Calculated properties

[r²SCAN+D3(BJ)] rhombohedral HfS3Se3Sn2 (R3), isolated sheet, 2 layers (remark: doubtful): EA = 5.59 eV
[DFT-PBEsol] tetragonal Ag4Au (I4/mmm): lowest ω_opt(Γ) (< 0 if imaginary) = 57.02 cm⁻¹
[PET-OMAD-S (machine-learned potential)] MgZr2Pt (P4mm): bulk elastic modulus = 92 GPa
[DFT-PBEsol] hexagonal PRbZn (P63/mmc), (11-20) slab, 8.1 Å film: calculated direct band gap = 1.352 eV
[TM] monoclinic InN3ScY (P2/m), P_N center (next to 3 In, 1 Sc and 2 Y), 1 in 12 (remark: doubtful: it includes the strain energy of another functional's geometry): energy of substitution = 2.83 eV
[DFT-HSE06] NiScSn, (100)-cut slab, about 10 Å thick: electronic density of states near the Fermi level (within about 0.2 eV) = 0.276 states/eV per atom
[DFT-r2SCAN] K2SrThSe4 (P2/m), Ce substituting for Th, 1 in 4: unit cell dimension a = 7.653 Å, unit cell dimension b = 4.415 Å, lattice constant c = 8.008 Å, average distance from the impurity site to the 6 nearest atoms = 2.905 Å, ΔV_atom/V_atom = -0.423 %
[DFT-r2SCAN] tetragonal Co4Mn3Pt (P-4m2), Ga_Co center (site 3 of 3), 1 in 16 (remark: doubtful): highest spin magnetic moment among all atomic sites = 3.955 μ_B